DFT results

- perovskite-phase SrTiO$_{3}$ with Ce occupying 1 of the Ti sites in 4 formula units, stress-free, space group P1, pseudocubic axes a ≤ b ≤ c, single domain at 0 K and fixed strain: DFT (LDA) (remark: the same calculation in r2SCAN+rVV10 missed its lab check; the cell is polar, so this may be a frozen ferroelectric's response; omits the quantum motion that keeps real SrTiO3 non-polar) smallest principal component of the static permittivity tensor 30.4, intermediate principal static dielectric constant 54.1, largest principal static dielectric constant 59.6
- amorphous In-Ga-Zn oxide (In:Ga:Zn = 5:1:6), Ga atom (neighbours O at 1.82, 1.90, 1.94 and 1.96 Å; H at 1.78 Å; nearest metal Zn at 3.11 Å; 1.78 Å from the defect) at interstitial H (charge 0; as H on metal; nearest metals Ga at 1.8 Å, Zn at 2.6 Å, Zn at 2.7 Å, Ga at 2.7 Å and In at 3.1 Å): LAK on r2SCAN geometries (remark: a learned potential made the glass; the isotropic part lacks core polarization; this form is never the stable one in HSE06) ⁶⁹Ga isotropic hyperfine coupling constant -156 MHz, smallest-magnitude principal value of the ⁶⁹Ga hyperfine tensor -129 MHz, ⁶⁹Ga HFC tensor principal value of intermediate magnitude -167 MHz, ⁶⁹Ga hyperfine principal value (largest in magnitude) -171 MHz
- amorphous SiO2 with 4.1 OH per nm², tricarbonyl(1,3-cyclohexadiene)ruthenium adsorbed on a full inhibitor layer of bis(dimethylamino)dimethylsilane (bound by SiMe2(NMe2)2 + H* → SiC4H12N* + C2H7N; 2.1 per nm²), 1.45 nm² cell: rev-vdW-DF2//r2SCAN+rVV10 (remark: not checked against measurements; one patch of a glass that a learned potential made; the slab has a lower form) molecular adsorption energy, E(surface + molecule) − E(surface) − E(molecule) -0.68 eV
- H_i in amorphous InGaZnO$_{4}$ generated with a cooling rate of 3 K/ps, sample #2, 168 atoms: HSE06 (relaxed in HSE06) (remark: a learned potential made the glass; the activation energy is too high, to judge by measurements) percolation barrier for migration, referenced to the deepest site, charge +1 1.45 eV
- Co (0001), bare, reaction CoCp2 → C10H9Co* + H* (by C-H scission; CoCp2 = bis(cyclopentadienyl)cobalt) at a full inhibitor layer of aniline (bound by aniline → C6H6N* + ½ H2; 2.0 per nm²), less one molecule per cell,, A = 1.47 nm², P = 10 Pa: transition-state theory on rev-vdW-DF2//r2SCAN+rVV10 (remark: not checked against measurements; an unconfirmed saddle; assumes that the H is carried off; its electronic state is in doubt; with estimated vibrations) common logarithm of the net per-site reaction rate in s⁻¹ at 150 °C, competition from other reactions ignored 4.3, common logarithm of the net per-site reaction rate in s⁻¹ at 250 °C, competition from other reactions ignored 4.2, common logarithm of the net per-site reaction rate in s⁻¹ at 350 °C, competition from other reactions ignored 4.2
- gas-phase ligand-exchange reaction WCl$_{5}$ + SiH$_{2}$Cl$_{2}$ → WHCl$_{4}$ + SiHCl$_{3}$: PBE0-D3(BJ)//ωB97X-D3(BJ) (remark: not checked against measurements; strong spin-orbit coupling is left out) molar reaction enthalpy Δ$_{r}$H at T = 298 K -8.9 kJ mol⁻¹
- clean (110)-oriented RuAl surface, surface Ru atom (bonded to 6 Al and 4 Ru, and to 3 C of the adsorbate; 0.1 Å above the adsorbate-free surface's top heavy atom) beside reacted hexafluorobutadiene (split into 3 × F (on Al and Ru) and C4F3 (on Al and Ru)), adsorbed at a surface density of 1.00 × 10¹⁴ per cm²: PBEsol ΔSCF on r2SCAN+rVV10 geometries (remark: its lab check passed, but had no case like this; other products may be lower) Ru 3d5/2 core-level shift with respect to the substrate line 0.81 eV
- isolated Ni atom on substrate-free 1H-MoSe$_{2}$ single layer with two side-by-side through-thickness Se divacancies: RPBE on r2SCAN+rVV10 geometries (remark: the same calculation in r2SCAN+rVV10 missed its lab check) E$_{bind}$ at the most favourable binding site, free-atom reference, positive when bound 3.75 eV, E$_{TS}$ (through-sheet penetration, free atom = 0) -3.33 eV, relative energy of the deepest site (zero: adatom on pristine sheet) -1.49 eV, saddle-point energy for permeation through the sheet, relative to an adatom on the pristine sheet -1.07 eV